DFT results

| Compound | Symmetry | System | Method | Frequency below which heat is carried (50%) [cm-1] | Frequency below which heat is carried (90%) [cm-1] |
|---|---|---|---|---|---|
| MgBa2As2 | Cmc2_1, #36 | T/K = 600 | r2SCAN+rVV10 | 34 | 85 |
| Ca3P3N7 | P2/c, #13 | T/K = 300 | DFT (r2SCAN) | 103 | 592 |